{"compound": "HN(CH₃)₂ adsorbed on the Ru (0001) facet", "method": "RPBE//rev-vdW-DF2", "remark": "the same calculation in rev-vdW-DF2 missed its lab check", "adsorption energy (negative if bound) [eV]": -0.43, "formation energy (against CH4(g), NH3(g) and H2(g)) [eV]": 1.76}
{"compound": "O-deficient site (V_O) with 2 H added, close to the a-Al₂O₃/a-InGaZnO₄ interface", "system": "in the amorphous InGaZnO₄, 0.2 Å away from interface 1", "method": "HISS", "remark": "one site in one model; a lower structure may be missing; not checked against measurements", "binding energy (positive if bound) relative to 2 free H atoms (charge +2 before and after) [eV]": 5.41}
{"compound": "RhAl", "space_group": "Pm-3m", "system": "off-center O on Rh's site", "method": "r²SCAN", "remark": "not checked against measurements", "formation energy relative to that of O's most stable site (extreme Rh-rich limit, where a native defect costs no energy) [eV]": 0.00, "formation energy relative to that of O's most stable site (extreme Al-rich limit, where a native defect costs no energy) [eV]": 0.00, "formation energy relative to that of O's most stable site (chemical potentials midway between their two extremes) [eV]": 0.00}
{"compound": "PCl₃ adsorbate on a bare m-ZrO₂(1̄11) slab", "system": "coverage 0.75 per nm², reacted: split into PCl2 (on O and Zr) and Cl (on Zr), 1 P-Cl bond opened", "method": "ωB97M-V//r2SCAN+rVV10", "remark": "not checked against measurements; other products may be lower", "reactive adsorption energy from the gas (negative if exothermic) [eV]": -3.27}
{"compound": "restructured amorphous SiO₂ surface bearing OH groups following uptake of 0.7 HCl per nm²", "system": "lateral cell area of 1.45 nm²", "method": "r2SCAN+rVV10", "remark": "from a provisional projection; one patch of a glass that a learned potential made", "mean H-Cl ICOHP (added H bonded to 1 Cl) [eV]": -7.62, "mean H-Cl bond order ICOBI (added H bonded to 1 Cl)": 0.82}
{"compound": "monoclinic HfO₂", "system": "La_Hf-V_O, O site, CN = 3 (Hf), d_avg = 2.08 Å, M = 1 μB (q = 0), 0 μB (q = -1)", "method": "r2SCAN + one-dimensional multiphonon theory with HSE06 coupling", "remark": "other routes probably dominate; such values missed their lab check badly, and real capture can be far faster", "direct multiphonon capture cross-section at 300 K (electron capture at charge 0) [cm²]": 1e-16}
{"compound": "the gas-phase reaction GaH2(SiMe3) → GaH + SiHMe3", "method": "PBE0-D3(BJ)", "remark": "not checked against measurements", "activation enthalpy at 298 K (one step) [kJ/mol]": 131.4, "activation entropy at 298 K and 1 bar (one step) [J/(mol K)]": -19}
{"compound": "rock salt TaC", "system": "Si_C defect", "method": "RPBE", "remark": "not checked against measurements", "relaxation volume [Å³]": 11.5, "slope of the formation energy with tensile biaxial strain in the (001) plane [meV/%]": -366, "slope of the formation energy with tensile strain under uniaxial stress along [100] [meV/%]": -155}
{"compound": "the gas-phase reaction IrCp(cod) → IrCp + cod", "system": "cod: 1,5-cyclooctadiene", "method": "a collision-limit estimate on CCSD(T)//PBE0-D3(BJ)", "remark": "not checked against measurements", "log10 of an upper bound on the high-pressure rate constant in s⁻¹ (200 °C)": -35.3, "log10 of an upper bound on the high-pressure rate constant in s⁻¹ (300 °C)": -25.5, "log10 of an upper bound on the high-pressure rate constant in s⁻¹ (400 °C)": -18.7}
{"compound": "cubic NiAl intermetallic", "space_group": "Pm3̄m, #221", "system": "randomly distributed Ni vacancies, Ni-site fraction 6%, overall site fraction 2.8/100", "method": "GGA-PBEsol", "density of states at the Fermi level [states/(eV atom)]": 0.39}
{"compound": "monoclinic Ga₂O₃", "system": "Mg_Ga-N_O, global-minimum configuration found for each charge state", "method": "HSE", "remark": "the supercell may bias an open shell's anisotropy; not checked against measurements", "slope of the formation energy with tensile biaxial strain in the (001) plane (charge +3, Fermi level at the valence band top) [meV/%]": -87, "slope of the formation energy with tensile strain under uniaxial stress along [100] (charge +3, Fermi level at the valence band top) [meV/%]": 52}
{"compound": "short-circuited capacitor of tetragonal P4mm BaTiO₃(001) with Ir-terminated IrAl(001) electrodes", "system": "17 cation layers, BaO-terminated, CsCl-type IrAl strained to match the film, abrupt interfaces, single domain", "method": "r2SCAN+rVV10", "remark": "not checked against measurements; the electrode is strained by up to 6.2%", "out-of-plane strain in the film's middle (relative to the bulk at the same in-plane lattice) [%]": 0.8}
{"compound": "P42/mnm phase of SnO₂ in which fluorine substitutes for 1.56% of the oxygen atoms (8.6×10²⁰ dopants per cm³)", "system": "non-SOC calculation, ordered array of neutral impurities, host at its undoped r2SCAN lattice constants", "method": "HSE06 on r2SCAN geometries", "remark": "not checked against measurements", "Fermi level above the conduction band edge [eV]": 1.146}
{"compound": "a Si dangling bond (backed by two Si and one Ge) with N in place of the Si near the interface of HfO2/SiO2 on Si0.75Ge0.25(001) strained to Si", "system": "0.5 Å into the Si0.75Ge0.25 from interface 1, the upper (001) face of Si0.75Ge0.25 against SiO2", "method": "r²SCAN", "remark": "one site in one model; not checked against measurements", "passivation reaction energy (negative if exothermic) exchanging atoms with N2 molecules and Si (Fermi level at mid-gap of Si0.75Ge0.25) [eV]": -0.19}
{"compound": "Pca21-phase HfO₂ doped with 6.25% Al and 3.12% Si (cation-site basis) and containing 1.56% compensating O vacancies (O-site basis)", "system": "cell and ions relaxed to zero stress, single Hf₂₉Al₂SiO₆₃ SQS cell, single-domain state, 1 along the long axis, 3 along P measured from the fluorite phase", "method": "GGA-PBEsol", "remark": "not checked against measurements", "elastic constant C11 [GPa]": 300, "elastic constant C22 [GPa]": 380, "elastic constant C33 [GPa]": 396, "elastic constant C23 [GPa]": 136, "elastic constant C13 [GPa]": 98, "elastic constant C12 [GPa]": 122}
{"compound": "bond-breaking attack of HF with HOAc on the Si–Si bond of the Si model cluster Si(SiH₃)(OH)₂-SiH₃ in water", "system": "1 M pre-complexed etchant, +3 explicit H2O, associative route", "method": "LC-ωPBE-D3(BJ)/SMD//B3LYP-D4", "remark": "this method missed its lab check", "Gibbs energy of the reactant complex relative to the separated reactants (25 °C) [kJ/mol]": 14.5, "Gibbs energy of the first transition state relative to the separated reactants (Si-F forms, 25 °C) [kJ/mol]": 46.3, "Gibbs energy of the intermediate relative to the separated reactants (adduct, 25 °C) [kJ/mol]": 39.1, "Gibbs energy of the second transition state relative to the separated reactants (Si-Si breaks and 2 H transfers, 25 °C) [kJ/mol]": 82.0, "Gibbs energy of the product complex relative to the separated reactants (25 °C) [kJ/mol]": -108.6}
{"compound": "gas-phase ion-pair formation e⁻ + AlMe2(OPh) → AlMe(OPh)⁺ (rearranged) + CH3⁻ + e⁻", "method": "B2GP-PLYP-D3(BJ)//ωB97X-D3(BJ)", "remark": "not checked against measurements", "thermochemical threshold energy at 0 K [eV]": 9.89}
{"compound": "scission of OSiO* into SiO* and O* on the (011) face of IrSi terminated by Si (axes b < a < c)", "method": "harmonic transition-state theory on RPBE//rev-vdW-DF2", "log10 of the forward rate constant in s⁻¹ (200 °C)": 0.9, "log10 of the forward rate constant in s⁻¹ (300 °C)": 3.1, "log10 of the forward rate constant in s⁻¹ (400 °C)": 4.7, "log10 of the backward rate constant in s⁻¹ (300 °C, per site at unit coverages)": 12.9}
{"compound": "amorphous 4:2:3 indium-gallium-zinc oxide", "system": "Ga atom (bonded to 5 O; 3.68 Å from the defect) at an O vacancy (charge 0; the missing O was bonded to 2 In and 2 Zn; nearest metals In at 1.7 Å, In at 2.2 Å, Zn at 2.2 Å, Zn at 2.6 Å and In at 3.4 Å)", "method": "LAK on r2SCAN geometries", "remark": "such values missed their lab check; a learned potential made the glass", "quadrupole coupling C_Q of ⁷¹Ga [MHz]": 16.2}
{"compound": "Te-doped GaN (P63mc, 1.39% of N sites substituted, 6.1×10²⁰ cm⁻³)", "system": "non-SOC calculation, ordered array of neutral impurities, host at its undoped r2SCAN lattice constants", "method": "LAK on r2SCAN geometries", "remark": "not checked against measurements", "Fermi level above the conduction band edge [eV]": 0.914}
{"compound": "cubic chromium silicide Cr₃Si", "space_group": "Pm3̄n, #223", "system": "chemical (antisite) disorder, long-range atomic order 0.75, ordered limit 1, random limit 0", "method": "GGA-PBEsol", "shortest distance from Si to the nearest Si [Å]": 2.44, "shortest distance from Si to the nearest Cr [Å]": 2.24, "shortest distance from Cr to the nearest Cr [Å]": 2.17}
{"compound": "BH3 adsorbed on Ir(111) precovered with 7.8 F per nm²", "system": "1.03 nm² cell", "method": "optB88-vdW//rev-vdW-DF2", "remark": "the same calculation in rev-vdW-DF2 missed its lab check on clean surfaces", "adsorption energy (negative if bound) [eV]": -2.65, "change in adsorption energy from the clean surface (positive if weaker) [eV]": -0.16}
{"compound": "zincite (ZnO)", "system": "S_O-Znᵢ, charge +2, atom: O with 5 Zn at 2.01 to 2.13 Å, 2.0 Å from the defect", "method": "HSE06 ΔSCF on r2SCAN geometries", "remark": "such values missed their lab check", "core-level O 1s binding-energy shift (relative to the perfect crystal) [eV]": 1.27}
{"compound": "cubic Si", "space_group": "Fd3̄m, #227", "system": "Au interstitial at the (111) CTB, in the q = +1 charge state", "method": "r2SCAN (VASP)", "Bader charge of Au (on the lowest site in the fault) [e]": -1.0, "shortest Au-Si distance (on the lowest site in the fault) [Å]": 2.431, "Bader charge of Au (far from the fault) [e]": -0.9, "shortest Au-Si distance (far from the fault) [Å]": 2.447}
{"compound": "gaseous NbOF⁻", "system": "anion of: fluorooxoniobium", "method": "ωB97M-V//ωB97X-D3(BJ)", "remark": "a ground state's spin is unsure", "ground-state spin multiplicity": 4}
{"compound": "dissociative ionization of gas-phase WF₂Cl by electron impact to give WF₂⁺ + Cl + 2e⁻", "method": "CCSD(T)//ωB97X-D3(BJ)", "remark": "not checked against measurements", "thermochemical threshold energy at 0 K [eV]": 12.43}
{"compound": "lone Cu adatom on TiN(111) with a complete NH adlayer where the next N atoms would sit", "method": "transition-state theory on rev-vdW-DF2", "remark": "the same calculation in r2SCAN+rVV10 missed its lab check on barriers; an idealized termination; the prefactor is assumed, and may be tenfold off", "rate per path of hopping in the easiest direction (25 °C) [s⁻¹]": 120, "rate per path of hopping in the easiest direction (100 °C) [s⁻¹]": 21000, "rate per path of hopping in the easiest direction (250 °C) [s⁻¹]": 8.5e+06, "rate per path of hopping in the easiest direction (400 °C) [s⁻¹]": 2.5e+08}
{"compound": "amorphous InGaZnO4", "system": "O atom (bonded to 1 In, 1 Ga and 1 Zn; 2.85 Å from the defect) at an O vacancy holding two H (charge +2; as one H on metal and a hydroxyl; the missing O was bonded to 2 In, 1 Ga and 1 Zn; nearest metals In at 2.0 Å, Zn at 2.1 Å, Ga at 2.3 Å, In at 2.8 Å and Zn at 3.2 Å)", "method": "HSE06 on r2SCAN geometries", "remark": "such values missed their lab check; a learned potential made the glass", "quadrupole coupling C_Q of ¹⁷O [MHz]": 5.14}
{"compound": "a single Cu adatom on Cu(100) under 3% of biaxial compression", "method": "GGA-PBEsol", "remark": "not checked against measurements", "hopping diffusion barrier in the easiest direction [eV]": 0.548}
{"compound": "atomic O adsorbed on Mo(110) precovered with 5.3 C per nm²", "system": "1.12 nm² cell", "method": "r2SCAN+rVV10//rev-vdW-DF2", "remark": "the same calculation in rev-vdW-DF2 missed its lab check on clean surfaces; the surface itself rearranges; the layer rearranges into a lower form than its reference", "formation energy (against H2O(g) and H2(g)) [eV]": -2.17, "change in adsorption energy from the clean surface (positive if weaker) [eV]": -0.26}
{"compound": "gaseous S(OH)", "system": "name: hydroxosulfur", "method": "ωB97M-V without VV10//ωB97X-D3(BJ)", "dipole moment [D]": 1.63}
{"compound": "LaPdPb", "space_group": "P-62m", "system": "r2SCAN structure", "method": "r2SCAN+SOC + Boltzmann transport with a constant mean free path", "remark": "not checked against measurements", "transverse orbital magnetoresistance Δρ/ρ (averaged over three axes, with field times mean free path at 100 T nm) [%]": 0.95, "transverse orbital magnetoresistance Δρ/ρ (averaged over three axes, with field times mean free path at 1000 T nm) [%]": 46, "longitudinal orbital magnetoresistance Δρ/ρ (averaged over three axes, with field times mean free path at 100 T nm) [%]": 0.18, "longitudinal orbital magnetoresistance Δρ/ρ (averaged over three axes, with field times mean free path at 1000 T nm) [%]": 3.6}